Computed values

* loss of one H atom from adsorbed CH<sub>3</sub>OH to the Mo(110) surface, leaving CH<sub>2</sub>OH* and H*, at a C<sub>6</sub>H<sub>6</sub> precoverage of 1.7 per nm², periodic surface cell of 1.75 square nanometres: r²SCAN+rVV10//rev-vdW-DF2 (remark: the same calculation in rev-vdW-DF2 missed its lab check on clean surfaces' barriers; any barrier to entering the layer is left out) TS energy vs. gas-phase reactant -0.18 eV